Compound & System & Theory & Remark & ¹⁷O quadrupole coupling C_Q (eQV_zz/h) [MHz] & EFG asymmetry parameter η \\
\hline
low-density amorphous InGaZnO$_{4}$ (5.24 g/cm³) & O atom (bonded to 1 In, 1 Ga and 2 Zn at 1.80 to 2.30 Å), melt-quench model no. 6, without defects & r2SCAN & such values missed their lab check; a learned potential made the glass & 3.68 & 0.53 \\